Q: What does HSE give for Nd incorporated on the Mg sublattice (Nd_Mg) in Mg₂Sn₂As₃P (C2) (remark: 4f levels left out)?
A: The trap level Et − Ev (+/0) is 1.47 eV and the trap depth Ec − Et (+/0) is 0.01 eV.

Q: What does HSE give for N incorporated on the O sublattice (N_O) in lanthanum molybdenum oxide La₆MoO₁₂ (R-3) (at (0.04, 0.18, 0.89), Wyckoff 18f)?
A: The trap level Et − Ev (3+/2+) is 1.18 eV and the trap depth Ec − Et (3+/2+) is 2.55 eV.

Task: estimate the HSE result for Hf on Al's site next to Hf on Al's site in theta-Al2O3 (C2/m) (remark: the host may rearrange around Hf_Al–Hf_Al(-1); the host may rearrange around Hf_Al–Hf_Al(-2)).
Answer: trap level Et − Ev (-/2-) 6.01 eV and trap depth Ec − Et (-/2-) 0.56 eV

Q: What does r2SCAN+rVV10 with HSE06 band edges give for vanadium incorporated on the Sn sublattice in magnesium mercury tin phosphide MgHgSn₂P₄ (I-4) (crystallographic site 2d, (x, y, z) = (0, 0.5, 0.75))?
A: The trap level Et − Ev (+/0) is 0.29 eV, the trap depth Ec − Et (+/0) is 1.06 eV, the trap level Et − Ev (0/-) is 0.75 eV and the trap depth Ec − Et (0/-) is 0.60 eV.

Q: What does HSE give for F incorporated on the Se sublattice (F_Se) in zinc-blende beryllium selenide (F-43m)?
A: The trap level Et − Ev (+/0) is 2.82 eV, the trap depth Ec − Et (+/0) is 0.67 eV, the trap level Et − Ev (0/-) is 2.98 eV and the trap depth Ec − Et (0/-) is 0.51 eV.

Task: estimate the HSE result for interstitial O in hexagonal La2O3 (P-3m1).
Answer: trap level Et − Ev (0/2-) 2.29 eV and trap depth Ec − Et (0/2-) 3.01 eV

Task: estimate the DD-RSH-CAM result for a Mo-site vacancy (V_Mo) in strontium zinc molybdenum oxide Sr₂ZnMoO₆ (I4/m).
Answer: trap level Et − Ev (4+/3+) 0.72 eV, trap depth Ec − Et (4+/3+) 3.98 eV, trap level Et − Ev (2-/6-) 3.20 eV and trap depth Ec − Et (2-/6-) 1.49 eV

Task: estimate the r2SCAN with HSE06 band edges result for Li incorporated on the Mg sublattice (Li_Mg) in ordered Mg₀.₁₂₅Zn₀.₈₇₅Se (F-43m).
Answer: trap level Et − Ev (0/-) 0.13 eV and trap depth Ec − Et (0/-) 2.36 eV

Task: estimate the r2SCAN+rVV10 with HSE06 band edges result for As incorporated on the Se sublattice (As_Se) in SiSe₂ (silicon(IV) selenide) (I4/mcm).
Answer: trap level Et − Ev (0/-) 1.56 eV and trap depth Ec − Et (0/-) 0.94 eV

Q: What does r2SCAN with HSE06 band edges give for F on O's site in Sn3O4 (P42/mbc) (site 8g at 0.33 0.83 0.25)?
A: The trap level Et − Ev (+/-) is 1.68 eV and the trap depth Ec − Et (+/-) is 0.68 eV.

Task: estimate the HSE result for Mn incorporated on the Ta sublattice (Mn_Ta) in thallium copper tantalum sulfide Tl₃Cu₃Ta₂S₈ (C2).
Answer: trap level Et − Ev (0/-) 0.90 eV, trap depth Ec − Et (0/-) 1.72 eV, trap level Et − Ev (-/2-) 1.20 eV, trap depth Ec − Et (-/2-) 1.42 eV, trap level Et − Ev (2-/3-) 1.47 eV and trap depth Ec − Et (2-/3-) 1.15 eV

Q: What does r2SCAN with HSE06 band edges give for a Cu interstitial (Cuᵢ) in alpha-AgI₃O₈?
A: The trap level Et − Ev (2+/+) is 0.95 eV, the trap depth Ec − Et (2+/+) is 2.78 eV, the trap level Et − Ev (+/-) is 2.13 eV and the trap depth Ec − Et (+/-) is 1.59 eV.